Calculated properties

Task: estimate the PBEsol result for AgNi3Cu2 (P-3m1) (on the lattice of CoNi3Cu2).
Answer: magnetic moment 0.08 μB per atom

Q: What does HSE06 give for Ni₂RuTaO₆ (#146)?
A: The magnetic moment is 0.10 μB per atom.